DFT results

## Cu3AsSe4 [I-42m], +1% biaxial strain in the (110) plane
PBEsol results
V/N: 21.2 Å^3/atom

## Co5Mn3 [Pmm2, No. 25], +3% (001) biaxial strain
r²SCAN results
net magnetic moment μ: 2.23 μB per atom

## Pt16BiSb [C2/m]
LDA results
remark: doubtful: it includes the strain energy of another functional's geometry
ΔHf: -0.03 eV atom⁻¹

## Nb10Ta [C2/m, No. 12], under 10 GPa
mTASK results
electronic density of states near the Fermi level (within about 0.4 eV): 1.213 states/eV per atom